Computed values

Calculations on C14 YMg2 [P63/mmc] with DFT (r2SCAN) yield a CIELAB lightness L* of 74, a CIELAB a* of 3, a CIELAB b* of -6 and a chroma C* of 7.